DFT results

Within HSE06@PBE, SnGe2SiO8 (space group #2) is found to have a calculated band gap Eg of 3.67 eV.